SrAuIn<sub>2</sub>Ge [I4mm, no. 107] by RPA@r2SCAN => ΔH<sub>f</sub> -0.5 eV atom⁻¹
Rh<sub>3</sub>Sn [Pm-3m, no. 221], lattice parameters set to Ni<sub>3</sub>Sn values by hybrid DFT (HSE06) => calculated band-gap energy 0.0 eV
Ca3ZnO [Pm-3m] by rMS-RPBEl => D(E) averaged from about 0.2 eV below to about 0.2 eV above E<sub>F</sub> 0.547 states/eV per atom
ordered AlAs<sub>0.4</sub>P<sub>0.6</sub> [R3m, no. 160], (0001) plane strained biaxially by +0.75% by DFT (r2SCAN) (remark: without LO-TO splitting) => highest Γ-point phonon frequency 460 1/cm
Ag<sub>2</sub>RaSiS<sub>4</sub> [I-42m, no. 121] by r2SCAN+D3(BJ) => ΔH<sub>f</sub> -1.1 eV atom⁻¹
AgLi<sub>2</sub>LaP<sub>2</sub> [P-3m1, no. 164], +1.5% [0001] uniaxial strain by hybrid DFT (HSE06) => average volume per atom 18 Å3/atom
Mg<sub>2</sub>HfS<sub>3</sub>O [Cm, no. 8] by DFT (r2SCAN) => ρ<sub>calc</sub> 3.821 g/cm^3, ⟨d<sub>NN</sub>⟩ 2.236 Å, unit-cell parameter a 14.31 Å, b 3.608 Å, c-axis length 5.774 Å, β (conventional cell) 98.54 °
ScPb<sub>2</sub>NbO<sub>6</sub> [Amm2, no. 38] by DFT-PBEsol => ΔH<sub>f</sub> -2.4 eV atom⁻¹
Au2Ag3 [Immm] by DFT-PBEsol => average volume per atom 17 Å3/atom
CN [Pnnm, no. 58], (010) plane strained biaxially by +0.5% by DFT (r2SCAN) => average volume per atom 6 Å3/atom
ZnAl2SnO6 [R3] by HLE17 => conduction-band effective mass 0.38 mₑ
PbZn<sub>3</sub>Se<sub>2</sub>Te<sub>2</sub> [R3m, no. 160], lattice parameters set to HgZn<sub>3</sub>Se<sub>2</sub>Te<sub>2</sub> values by DFT (r2SCAN) (remark: without LO-TO splitting) => highest Γ-point phonon frequency 228 1/cm